Computed values

silicon (001) (clean, 2x1 reconstruction), band of the antisymmetric Si-H stretch of SiH2 bonded to two Ge (one mode per cell) at the reacting site after the step SiH2(g) → SiH2* (at neighbouring atoms of two dimers in one row (bare Ge and bare Ge)), supercell cross-section 2.4 nm² by r2SCAN+rVV10 (remark: the product may have lower forms) -> harmonic vibrational frequency 2181 cm⁻¹, band position with Morse anharmonic correction 2100 cm⁻¹, ν̃_harm with H replaced by ²H 1577 cm⁻¹
a-SiO$_2$ terminated by OH at an areal density of 4.1 nm⁻², band of the rock of CH3 bonded to Si (mixed with the antisymmetric Si-C stretch of CH3 bonded to Si; motion of the slab's own bonds; the 3rd highest in wavenumber of 3 such; 3 modes per cell) at the reacting site after the step O-H* + SiMe3Cl → O-SiMe3* + HCl, supercell cross-section 1.5 nm² by DFT-PBEsol (remark: such values missed their lab check in r2SCAN+rVV10; one small patch, and a learned potential made the glass; the product may have lower forms; less sure, as it couples to atoms that were held) -> ω$_{harm}$ (intensity-weighted mean) 653 cm⁻¹